Computed values

When rhombohedral CaCdSn2O6 (#146) is calculated with PW91 (remark: doubtful: it includes the strain energy of another functional's geometry), the energy of mixing from CaSnO3 and CdSnO3 in the R-3 structure is -5.978 meV/atom.